Computed values

Formula & Space group & System & Theory & Remark & Result \\
\hline
gaseous Mg(SMe)2 & - & name: bis(methanethiolato)magnesium & binary-encounter-Bethe (BEB) theory on Hartree-Fock orbitals with an ωB97M-V threshold & not checked against measurements & total electron-impact ionization cross section at the peak 16.8 Å²; E(σ$_{max}$) for electron-impact ionization 60 eV \\
clean W(100) & - & one impact of a neutral 15 eV He atom, incident along the normal, on a line that passes 0.70 Å from W at the top and 1.57 Å from W 1.5 Å below the top, slab at 0 K, at the moment of the greatest force on the projectile & RPBE on r2SCAN geometries & not checked against measurements; one trajectory, not a mean & potential energy with respect to the substrate at rest and the projectile at infinite separation 10.42 eV \\
InPtLi$_{2}$ & F$\bar{4}$3m & - & PBEsol & not checked against measurements & e-ph coupling constant 0.391; λ$_{tr}$ 0.393; ω$_{log}$ 9.94 meV \\
beta-gallia & C2/m & Cu substitutional on Ga (Cu$_{\mathrm{Ga}}$), charge -1, spin 1/2, on the Ga site with 6 O at a mean 2.00 Å, about C1 symmetry, nucleus: O with 2 Ga at 1.80 to 1.89 Å and 1 Cu at 2.05 Å, 2.05 Å from the atom with the most spin & HSE06 & the sign means little, as η is near 1 & nuclear quadrupole coupling constant of ¹⁷O -4.54 MHz; asymmetry parameter η 0.94 \\
nickel monoaluminide & Pm$\bar{3}$m & [211] tensile deformation with full transverse and shear relaxation & r²SCAN & - & true tensile stress at 15% strain 15.5 GPa; true tensile stress at 17.5% strain 16.5 GPa; true tensile stress at 18.1% strain 16.6 GPa; true tensile stress at 18.8% strain 16.6 GPa; true tensile stress at 20% strain 16.8 GPa; true tensile stress at 21.3% strain 16.8 GPa \\
low-density a-InGaZnO$_{4}$ model with ρ = 4.75 g·cm⁻³ & - & O atom (neighbours Zn at 1.99 Å (which has 3 O), Zn at 2.05 Å (3 O), In at 2.16 Å (5 O), In at 2.17 Å (5 O); 2.8 Å from the defect) at an O vacancy (charge 0; the missing O was bonded to 1 In and 3 Zn; nearest metals Zn at 1.6 Å, In at 1.6 Å, Zn at 2.3 Å, Zn at 3.0 Å and Zn at 3.1 Å), smeared by 1 eV, energy axis anchored to the peak position measured for ZnO & r2SCAN with a full core hole & such values missed their lab check; a learned potential made the glass; includes a lasting rearrangement of the glass & onset energy of the oxygen K-edge NEXAFS spectrum at the 0.25 Mb level 531.86 eV; O K-edge XAS intensity-weighted average energy (IWAE, 528–548 eV) 538.35 eV; O K-edge NEXAFS peak position (1st of 3) 533.1 eV; energy position of oxygen K-edge XANES peak 2 of 3 536.1 eV; O K-edge XAS peak energy E$_{peak}$ (3rd of 3) 540.1 eV \\
isolated neutral Ru–Ag atom pair & - & positive sign corresponds to δ+ on Ag, lowest electronic state obtained & scalar-relativistic r2SCAN & - & μ(R = 1.4 Å) -0.35 D; μ(R = 1.5 Å) -0.37 D; μ(R = 1.6 Å) -0.59 D; μ(R = 1.8 Å) -0.86 D; μ(R = 2 Å) -0.66 D; μ(R = 2.2 Å) -0.57 D \\
β-Si3N4(0001) with 6.0 Si-H and 6.0 NH per nm² & - & butanethiol adsorbed, 1.50 nm² cell, gas at 10 Pa & transition-state theory on r2SCAN+rVV10 & not checked against measurements & log10 of the fractional coverage of physisorbed or chemisorbed intact molecules in equilibrium with the gas at 250 °C, not counting reactions -8.0 \\
gas-phase dissociative ionization e⁻ + IrCp(CO)(NMe3) → IrCp(NMe3) + CO⁺ + 2 e⁻ & - & - & PBE0-D3(BJ)//ωB97X-D3(BJ) & not checked against measurements & E$_{th}$ (thermochemical, 0 K) 17.01 eV \\
copper dialuminide & I4/mcm & F$_{\mathrm{i}}$ migration, least favorable direction for diffusion, contained in the (001) plane & r2SCAN + harmonic transition-state theory & not checked against measurements & log₁₀ D (D in m²/s) at 100 °C -25.0; log₁₀ D (D in m²/s) at 400 °C -16.6; log₁₀ D (D in m²/s) at 800 °C -12.7; Arrhenius activation energy E$_{a}$ of diffusion at 400 °C 1.40 eV; log10 of the diffusion pre-exponential factor D$_{0}$ (m²/s) at 400 °C -6.1 \\
titanium disilicide & Fddd & C bound to the Ti vacancy, C adjacent to 4 Si & r²SCAN & - & QTAIM atomic charge q(C) -2.62 e; Bader atomic volume of carbon 14.4 Å^3 \\
InGaZnO4 (R3m) with Lu on 25% of the Zn sites (3.1×10²¹ cm⁻³) & - & crystal with Ga and Zn in separate layers, periodic array of neutral dopants, at the undoped r2SCAN lattice, no spin-orbit coupling & HSE06 on r2SCAN geometries & this method missed its lab check & optical (conductivity) effective mass of electrons 0.611 mₑ; bare plasma energy 2.63 eV \\
B-doped wurtzite AlN with B on 16.7% of cation sites & - & (0001) film, -3% epitaxial strain, one Al$_{40}$B$_{8}$N$_{48}$ SQS supercell, single-domain state & LDA & the same calculation in r2SCAN+rVV10 missed its lab check; linear only in small strains; functionals disagree widely & d33,f (clamped film, out-of-plane) 0.56 pm/V \\
CHF3 adsorbed on Si(110), with one H on each top Si atom & - & coverage 0.80 per nm², intact & RPBE-D3//r2SCAN+rVV10 & not checked against measurements & adsorption energy, defined as E(adsorbate/surface) − E(surface) − E(free adsorbate) -0.12 eV \\
Pt(111) with 3.7 F per nm² on its terrace & - & etch step *PtF2 + *F → PtF3(g) (the Pt is an adatom, and takes F from the terrace), 1.07 nm² cell & r2SCAN+rVV10 & its electronic state is in doubt & Bader charge of the reacting Pt atom in the activated complex 0.91 e; Bader charge of the reacting F atom in the activated complex -0.60 e \\
Cu$_{2}$O(100) with 5.6 bridging OH/nm² (model of native copper oxide) & - & isopropoxodimethylaluminium adsorbed, 1.43 nm² supercell, gas pressure 10 Pa & transition-state theory on rev-vdW-DF2//r2SCAN+rVV10 & not checked against measurements; includes a rearrangement of the surface & log10 of the fractional coverage of physisorbed or chemisorbed intact molecules in equilibrium with the gas at 250 °C, not counting reactions -2.3 \\
H-terminated InN(0001) & - & reaction GaCH3(g) + H* → GaH(CH3)* (insertion in a surface bond) at a surface In atom, fractional H surface coverage 0.75, slab supercell with 1.30 nm² surface area per side & r2SCAN+rVV10 & - & length of the newly formed Ga-In bond in the product 2.66 angstrom; length of the newly formed Ga-H bond in the product 1.55 angstrom \\
gaseous Nb(O)Me & - & name: methyloxoniobium & B2GP-PLYP-D3(BJ)//ωB97X-D3(BJ) & not checked against measurements; a ground state's spin is unsure & adiabatic electron affinity 0.89 eV; vertical detachment energy of the anion 1.02 eV \\
monoclinic cupric fluoride & - & - & rev-vdW-DF2 & not checked against measurements; open d shells are described poorly without a U & Gibbs energy of formation, harmonic approximation, 200 °C, F$_{2}$ pressure 1 bar, from solid Cu -1.322 eV atom⁻¹; Gibbs energy of formation, harmonic approximation, 300 °C, F$_{2}$ pressure 1 bar, from solid Cu -1.270 eV atom⁻¹; Gibbs energy of formation, harmonic approximation, 400 °C, F$_{2}$ pressure 1 bar, from solid Cu -1.219 eV atom⁻¹ \\
N$_{2}$H$_{4}$* + Cl* → NH$_{2}$NH* + HCl* on Ru(0001) (6.9 Cl/nm² precoverage) & - & A = 1.02 nm² & optB88-vdW//rev-vdW-DF2 & the same calculation in rev-vdW-DF2 missed its lab check on clean surfaces' barriers; the barrier may be too high, as the path starts above the reactants' lowest state & E$_{TS}$ − E$_{IS}$, with the reactants adsorbed separately as the initial state 1.47 eV \\
methylated amorphous SiO$_{2}$ with 2.8 Si-CH$_{3}$/nm² and 1.4 OH/nm² (model of SiOCH) & - & reaction O-H* + TiCl4 → O-TiCl3* + HCl, supercell area of 1.45 nm² & r2SCAN+rVV10 & one patch of a glass that a learned potential made; the slab may have a lower form & d$_{TS}$(H–Cl) of the bond formed in the reaction 1.49 angstrom; d$_{TS}$(Ti–O) of the bond formed in the reaction 1.92 angstrom; O–H separation at the saddle point for the bond that breaks 1.27 angstrom; Ti–Cl separation at the saddle point for the bond that breaks 2.70 angstrom; TS imaginary frequency (lower bound) 616 cm⁻¹; ZPE contribution to the energy of the transition state measured from the separated reactants -0.12 eV \\
dissociative electron capture by Ti(NH$_{2}$)$_{3}$ in the gas phase giving Ti(NH$_{2}$)$_{2}$ + NH$_{2}$⁻ & - & - & CCSD(T)//ωB97X-D3(BJ) & not checked against measurements & E$_{th}$ (thermochemical, 0 K) 3.53 eV \\
carbon & Fd$\bar{3}$m & substitutional F (F$_{\mathrm{C}}$), charge -1, spin 1, about C3v symmetry, nucleus: C with 4 C at 1.53 to 1.55 Å, 2.34 Å from the atom with the most spin, mean of 6 alike & HSE06 & - & ¹³C Fermi contact term a 14.4 MHz; anisotropic ¹³C HFC A$_{aniso}$ (A∥ = A$_{iso}$ + 2A_aniso) 1.57 MHz; Voronoi spin population of the atom 0.025 electrons; atomic s spin population ρ$_{s}$ (PAW sphere) 0.004 electrons; site-projected net spin of p character (PAW sphere) 0.014 electrons \\
missing nitrogen atom near the interface of Al$_{0.25}$Ga$_{0.75}$N coherently grown on GaN(0001) & - & 1.6 Å into the Al0.25Ga0.75N from interface 2, the N face, (000-1), of GaN against Al0.25Ga0.75N, at a site bonded to 1 Al + 3 Ga & HISS & one site in one model; shallow levels aren't counted & stable charge state q at E$_{F}$ = E$_{V}$ (GaN) 3 e; stable defect charge state at E$_{F}$ = E$_{C}$ of GaN -1 e \\
gas-phase dissociative electron attachment e⁻ + TaF5(PMe3) → TaF5⁻ + PMe3 & - & - & ωB97M-V//ωB97X-D3(BJ) & not checked against measurements & E$_{th}$ (thermochemical, 0 K) 0.06 eV \\
wurtzite gallium(III) nitride & P6$_{3}$mc & Ni substitutional on Ga (Ni$_{\mathrm{Ga}}$), charge -1, spin 1, about C1 symmetry, nucleus: Ga with 4 N at 1.91 to 1.96 Å, 3.13 Å from the atom with the most spin & HSE06 & the isotropic part lacks core polarization & ⁶⁹Ga principal hyperfine coupling constant (smallest in magnitude) 8.74 MHz; gallium-69 hyperfine parameter along the principal axis of second-strongest coupling 9.19 MHz; ⁶⁹Ga principal hyperfine coupling constant (largest in magnitude) 11.7 MHz \\
clean Ir(111) surface with adsorbed ethanol & - & intact molecule, surface coverage 0.98 nm^-2 & r2SCAN+rVV10 & - & net charge of the adsorbed species by Bader partitioning 0.09 e; work function change upon adsorption -1.01 eV \\
ordered Hf$_{0.5}$Zr$_{0.5}$O$_{2}$ & P2$_{1}$ & Ti substitutional on Hf (Ti$_{\mathrm{Hf}}$), atomically ordered alloy & DD-RSH-CAM & this method missed its lab check on levels & ZPL (h⁺ capture at q = -1) 4.16 eV; structural relaxation energy after a defect of charge -1 captures a hole 1.21 eV; average phonon energy for hole capture in charge state -1 69 meV; lower limit of the Huang-Rhys parameter for hole capture at q = -1 17.6; classical activation barrier to radiationless hole capture at a centre of charge -1 1.79 eV; photoluminescence peak energy for radiative recombination of a valence-band hole with the defect in charge state -1 2.95 eV \\
bimolecular gas-phase insertion step SiH$_{2}$ + SiH$_{2}$I$_{2}$ → SiH$_{2}$ISiH$_{2}$I & - & - & ωB97M-V//ωB97X-D3(BJ) & - & H(products) − H(reactants) at 298 K -226.0 kJ mol⁻¹; Δ$_{r}$G(100 °C, 1 bar) -167.1 kJ mol⁻¹; Δ$_{r}$G(200 °C, 1 bar) -150.6 kJ mol⁻¹; Δ$_{r}$G(300 °C, 1 bar) -134.2 kJ mol⁻¹; Δ$_{r}$G(400 °C, 1 bar) -117.7 kJ mol⁻¹ \\
gaseous Sn(acac)2⁻ & - & doublet, anion of: bis(acetylacetonato)tin & ωB97X-D3(BJ) & - & zero-point energy correction 6.055 eV \\
4H-silicon carbide & - & H-Si pair (H$_{\mathrm{i}}$–Si$_{\mathrm{C}}$), 4H polytype, charge 0, spin 1/2, on the hexagonal site of C, about Cs symmetry, nucleus: Si with 4 C at 1.87 to 1.89 Å, 6.48 Å from the atom with the most spin & HSE06 & this charge is never the stable one; the isotropic part lacks core polarization & ²⁹Si A-tensor principal component of least magnitude -17.6 MHz; intermediate-magnitude principal value of the ²⁹Si hyperfine tensor -17.9 MHz; ²⁹Si HF tensor principal value A$_{ii}$ (largest in magnitude) -22.2 MHz \\
third intermediate in the aqueous cleavage of the Si-N bond of Si(OH)2-NH in the ring Si(OH)2NH(SiH2NH)2 (a cluster model of silicon nitride) by water (helped by H3PO4) & - & 3 further explicit waters, etchant at 1 mol/L, associative path; at this point: adduct & ωB97M-V/SMD//B3LYP-D4 & - & Wiberg bond order (WBO) of the silicon–nitrogen bond to the leaving group 0.53; IAO charge on the central Si atom 1.83 e; IAO atomic charge on the departing N atom -0.97 e \\